TaPdTe5 [Cmcm, No. 63] | r²SCAN+rVV10 | spin polarisation of the current, negative for the minority spin: 0.0 % | root-mean-square Fermi velocity: 7.42 10⁵ m/s | lowest plasma frequency of any direction: 0.91 eV | resistivity times mean free path: 33.6 10⁻¹⁶ Ω m² | resistivity times mean free path, along the best axis: 20.7 10⁻¹⁶ Ω m² | resistivity times mean free path, along the worst axis: 308.1 10⁻¹⁶ Ω m²
Cs2AuP [Cmcm, No. 63] | r2SCAN | electronic permittivity: 6.49
rhombohedral BiFeO3 [R3c] | r2SCAN | density: 8.34 g/cm³ | energy above competing phases: 8 meV/atom | cohesive energy: 4.57 eV/atom; vs experiment: density = 8.4 g/cm³
Sc3Mg5 [Im-3m] | linear response in PBEsol | electron-phonon coupling λ: 0.30
K5Sr2P3 [P63mc] | a learned potential, quasi-harmonic to first order, on a structure that the potential relaxed and DFT didn't | mean linear thermal expansion at 300 K by a learned potential: 22.7 10⁻⁶/K | mean Grüneisen parameter at 300 K by a learned potential: 1.28 | thermal pressure coefficient at 300 K by a learned potential: 1.65 MPa/K | thermal expansion along a at 300 K by a learned potential: 23.1 10⁻⁶/K | thermal expansion along b at 300 K by a learned potential: 23.1 10⁻⁶/K | thermal expansion along c at 300 K by a learned potential: 21.8 10⁻⁶/K
Ba7Be2O6Te3 [R-3m, No. 166] | r2SCAN | net magnetic moment: 0.00 μB/atom
BiTe [P-3m1] | rev-vdW-DF2 | net magnetic moment: 0.00 μB/atom
K3TcO2(CN)4 [P-1, No. 2] | r²SCAN+rVV10 | lowest optical vibration: 77 cm⁻¹ | highest vibration at Γ, with the longitudinal shift: 2193 cm⁻¹ | total width of the hyperbolic ranges: 209 cm⁻¹ | lowest polar vibration: 77 cm⁻¹
Li2AlBS4 [I-4, No. 82] | r²SCANh | net magnetic moment: 0.00 μB/atom
RhPtBe2 [Fm-3m] | PBEsol | resistivity at 300 K of a square wire 8 nm wide: 13.8 μΩ cm
BiRhSe [P213, No. 198] | r²SCAN, of the electrons alone, at long wavelengths | birefringence: 0.000 | refractive index: 5.190
LiCaSb [P-62m, No. 189] | r²SCAN, without spin-orbit coupling, averaged at 300 K | mean hole mass: 0.38 mₑ
ordered GaSe0.25S0.75 [P3m1, No. 156] | r²SCAN+rVV10 with independent particles and HSE06's gap, where absorption reaches 1 per μm (remark: by direct transitions alone, 0.44 eV above the indirect gap) | photon energy at which absorption reaches 1 per μm: 2.66 eV
ZnGa2GeO6 [Pna21, No. 33] | r2SCAN | net magnetic moment: 0.00 μB/atom
Li3(N3)2Cl [C2/m, No. 12] | r²SCAN+rVV10 | bulk modulus: 38 GPa
AgMnIO6 [R3, No. 146] | r²SCAN+U | calculated least direct gap: 1.07 eV